First-principles data

According to DFT (r2SCAN), orthorhombic MgO in Ibam has a one-dimensional r.m.s. amplitude of vibration of magnesium atoms at 0 K of 0.048 Å and a one-dimensional r.m.s. amplitude of vibration of oxygen atoms at 0 K of 0.052 Å.
According to DFT (r2SCAN), Na4NpO5 in I4/m has a one-dimensional r.m.s. amplitude of vibration of sodium atoms at 0 K of 0.063 Å, a one-dimensional r.m.s. amplitude of vibration of neptunium atoms at 0 K of 0.027 Å and a one-dimensional r.m.s. amplitude of vibration of oxygen atoms at 0 K of 0.058 Å.
At the DFT (r2SCAN) level, monoclinic TaInCa$_2$O$_6$ in P2$_1$/c shows a one-dimensional r.m.s. amplitude of vibration of calcium atoms at 0 K of 0.049 Å, a one-dimensional r.m.s. amplitude of vibration of indium atoms at 0 K of 0.031 Å, a one-dimensional r.m.s. amplitude of vibration of tantalum atoms at 0 K of 0.027 Å and a one-dimensional r.m.s. amplitude of vibration of oxygen atoms at 0 K of 0.057 Å.
At the r2SCAN+rVV10 level, orthorhombic CuRb$_2$Br$_3$ in Pnma shows a one-dimensional r.m.s. amplitude of vibration of rubidium atoms at 0 K of 0.055 Å, a one-dimensional r.m.s. amplitude of vibration of copper atoms at 0 K of 0.061 Å and a one-dimensional r.m.s. amplitude of vibration of bromine atoms at 0 K of 0.053 Å.
At the DFT (r2SCAN) level, cubic AlIrFeTi in F$\bar{4}$3m shows a one-dimensional r.m.s. amplitude of vibration of titanium atoms at 0 K of 0.037 Å, a one-dimensional r.m.s. amplitude of vibration of iron atoms at 0 K of 0.037 Å, a one-dimensional r.m.s. amplitude of vibration of iridium atoms at 0 K of 0.025 Å and a one-dimensional r.m.s. amplitude of vibration of aluminum atoms at 0 K of 0.045 Å.
According to r2SCAN+U, ZnCo2O4 in Fd-3m has a one-dimensional r.m.s. amplitude of vibration of zinc atoms at 0 K of 0.038 Å, a one-dimensional r.m.s. amplitude of vibration of cobalt atoms at 0 K of 0.032 Å and a one-dimensional r.m.s. amplitude of vibration of oxygen atoms at 0 K of 0.047 Å.
According to r2SCAN+rVV10, CaLaPS in R3m has a one-dimensional r.m.s. amplitude of vibration of calcium atoms at 0 K of 0.051 Å, a one-dimensional r.m.s. amplitude of vibration of lanthanum atoms at 0 K of 0.035 Å, a one-dimensional r.m.s. amplitude of vibration of phosphorus atoms at 0 K of 0.050 Å and a one-dimensional r.m.s. amplitude of vibration of sulfur atoms at 0 K of 0.054 Å.
At the r2SCAN+rVV10 level, Y4OsBr4 in C2/c shows a one-dimensional r.m.s. amplitude of vibration of yttrium atoms at 0 K of 0.039 Å, a one-dimensional r.m.s. amplitude of vibration of osmium atoms at 0 K of 0.029 Å and a one-dimensional r.m.s. amplitude of vibration of bromine atoms at 0 K of 0.048 Å.